Computed values

N2H4* → NH2NH* + H* on Ru(0001) precovered with 1.3 hfac nm⁻², 1.59 nm² cell, hfac: hexafluoroacetylacetonate / rev-vdW-DF2 (remark: this method missed its lab check on clean surfaces' barriers; any barrier to entering the layer is left out) / energy of the transition state relative to the gas-phase reactant: -1.29 eV
the reaction Rh(acac)(cod)* → Rh(cyclo[CH2CH2CHCHCH2CHCHCH])(acac)* + H* on Rh(111) precovered with 7.6 O per nm², 1.57 nm² cell, acac: acetylacetonate, cod: 1,5-cyclooctadiene / rev-vdW-DF2 (remark: this method missed its lab check on clean surfaces' barriers; the layer has a lower arrangement that the search missed; the layer rearranges into a higher form than its reference, and a lower one may exist; the search may have missed a lower arrangement of the layer) / energy of the transition state relative to the gas-phase reactant: 0.00 eV / energy of the transition state less that on the clean surface, both relative to the gas: 1.95 eV
dissociation of adsorbed CH3CH2I into adsorbed CH2CH2I and H on O-precovered Mo(110) (10.7 O atoms per nm²), 1.12 nm² surface supercell / optB88-vdW//rev-vdW-DF2 (remark: the same calculation in rev-vdW-DF2 missed its lab check on clean surfaces' barriers; the layer has a lower arrangement that the search missed; the barrier may be too high, as the path starts above the reactants' lowest state; the layer rearranges into a higher form than its reference, and a lower one may exist; any barrier to entering the layer is left out; further bonds break past the saddle) / energy of the transition state relative to the gas-phase reactant: 0.00 eV